First-principles data

formula & theory & shortest bond from adsorbate Al to surface Al [Å] & shortest bond from adsorbate Al to surface Zr [Å] & shortest bond from adsorbate H to surface Al [Å] & shortest bond from adsorbate I to surface Al [Å] & longest Al-H bond length within the adsorbate [Å] & Al-I bond length within the adsorbate [Å] \\
\hline
AlH$_{3}$I on Al-terminated D0₂₃-ZrAl$_{3}$(110) & rev-vdW-DF2 & 2.71 & 2.83 & 1.73 & 2.85 & 1.90 & 2.73 \\